DFT results

We ran ωB97M-V//ωB97X-D3(BJ) on the gas-phase dissociation n-C4F9⁺ → CF3CF2CF2CF + F⁺ (parent molecule: nonafluorobutyl radical) (remark: not checked against measurements) and found that its dissociation energy at 0 K is 13.27 eV.
We ran ωB97M-V//ωB97X-D3(BJ) on the RuO2I⁺ + I dissociation channel of the isolated, rearranged RuO2I2⁺ ion (remark: not checked against measurements; includes a large, rough spin-orbit shift; a ground state's spin is unsure) and found that its dissociation energy at 0 K is 1.95 eV.
We ran ωB97M-V//ωB97X-D3(BJ) on the gas-phase dissociation TaEtCl2⁺ (rearranged) → TaCl2⁺ + C2H5 (remark: not checked against measurements) and found that its dissociation energy at 0 K is 3.98 eV.
We ran ωB97M-V//ωB97X-D3(BJ) on the gas-phase dissociation SiMe3Et⁺ → SiMe3 + C2H5⁺ (remark: not checked against measurements) and found that its dissociation energy at 0 K is 3.03 eV.
When the gas-phase dissociation BMe(AsH3)⁺ → BMe⁺ + AsH3 is calculated with ωB97M-V//ωB97X-D3(BJ) (remark: not checked against measurements), the dissociation energy at 0 K is 2.23 eV.
When Cl⁻ formation from gas-phase IrCl3Br⁻ by neutral loss of IrCl2Br is calculated with ωB97M-V//ωB97X-D3(BJ) (remark: not checked against measurements), the dissociation energy at 0 K is 3.26 eV.
We ran ωB97M-V//ωB97X-D3(BJ) on the gas-phase dissociation SO2H2⁺ → HSO2⁺ (rearranged) + H (remark: not checked against measurements; the ion is at best metastable) and found that its dissociation energy at 0 K is -0.96 eV.
When the gas-phase dissociation C2H5Br⁺ → CH2Br + CH3⁺ (parent molecule: bromoethane) is calculated with ωB97M-V//ωB97X-D3(BJ) (remark: not checked against measurements), the dissociation energy at 0 K is 3.46 eV.
We ran ωB97M-V//ωB97X-D3(BJ) on the gas-phase dissociation MoCp(CO)2(NO)⁺ → Mo(CO)2(NO)⁺ + Cp (remark: not checked against measurements; the double hybrid and the other functionals disagree) and found that its dissociation energy at 0 K is 4.28 eV.
When cleavage of free SnH3(SiH3)⁺ into SnH3 and SiH3 with the charge remaining on SnH3 is calculated with ωB97M-V//ωB97X-D3(BJ) (remark: not checked against measurements), the dissociation energy at 0 K is 1.29 eV.
We ran ωB97M-V//ωB97X-D3(BJ) on the gas-phase dissociation ZnHEt⁺ → ZnEt + H⁺ (remark: not checked against measurements) and found that its dissociation energy at 0 K is 8.01 eV.
We ran ωB97M-V//ωB97X-D3(BJ) on the gas-phase dissociation SiF(OMe)2⁻ → Si(OMe)2 + F⁻ (remark: not checked against measurements) and found that its dissociation energy at 0 K is 2.84 eV.
When the gas-phase dissociation PH2Me⁺ → PH2 + CH3⁺ is calculated with ωB97M-V//ωB97X-D3(BJ) (remark: not checked against measurements), the dissociation energy at 0 K is 3.84 eV.
We ran ωB97M-V//ωB97X-D3(BJ) on H⁺ elimination from CF3CH2CF3⁺ in vacuum to yield CF3CHCF3 (parent molecule: 1,1,1,3,3,3-hexafluoropropane) (remark: not checked against measurements) and found that its dissociation energy at 0 K is 5.31 eV.
When gas-phase fragmentation of the WCl3Br2⁻ anion to WCl3Br⁻ and atomic bromine is calculated with ωB97M-V//ωB97X-D3(BJ) (remark: not checked against measurements; far from the other functionals), the dissociation energy at 0 K is 3.25 eV.
We ran ωB97M-V//ωB97X-D3(BJ) on the gas-phase dissociation CpH⁺ → Cp⁺ + H (parent molecule: cyclopentadiene) (remark: not checked against measurements) and found that its dissociation energy at 0 K is 3.46 eV.